Computed values

revTPSS predicts that AlInPAs (Pmc2<sub>1</sub>) (fixed InAlPSb cell) has a calculated E<sub>g</sub>^dir of 0.593 eV.

HSE06 predicts that the cesium rubidium iridium selenide CsRb<sub>2</sub>Ir<sub>3</sub>Se<sub>6</sub> (Cm) has a calculated E<sub>g</sub>^dir of 2.127 eV.